Calculated properties

- SiC (space group P63mc), Ge on Si's site at the Si core of the basal 90° Shockley partial, 4H polytype, Burgers vector 1/3⟨1-100⟩, line along ⟨11-20⟩, glide plane (0001), core structure: glide set, with the single-period reconstruction, one defect per 12.3 Å of line: HSE06 on r²SCAN geometries (remark: the same calculation in r2SCAN missed its lab check in Si) segregation energy to the dislocation with E_F at VBM + 0.76 eV, sign chosen so that positive means attraction 0.30 eV, segregation energy to the dislocation with E_F at VBM + 2.61 eV, sign chosen so that positive means attraction 0.30 eV
- Si (space group Fd-3m), S on Si's site at the perfect 60° dislocation, Burgers vector 1/2⟨110⟩, line along ⟨110⟩, glide plane (111), core structure: glide set, with a 5/7 ring and its core atoms paired along the line, one defect per 15.4 Å of line: dielectric-dependent r²SCAN hybrid on r²SCAN geometries (remark: the same calculation in r2SCAN missed its lab check) dislocation binding energy with the Fermi level at the middle of the band gap, positive if attractive, defect charge +1 in the bulk and 0 at the dislocation core 1.81 eV
- gallium arsenide (space group F4̄3m), O substituting for As at the As-core 60° perfect dislocation, Burgers vector 1/2⟨110⟩, line along ⟨110⟩, glide plane (111), core structure: glide set, with a 5/7 ring and a single period, one defect per 16.0 Å of line: dielectric-dependent r²SCAN hybrid on r²SCAN geometries (remark: the same calculation in r2SCAN missed its lab check in Si; the core shifts or is rebuilt, so it depends on the defects' spacing; includes the potential of a charged line, which depends on the cell) binding energy to the dislocation in charge state +1 (positive = attractive) 1.90 eV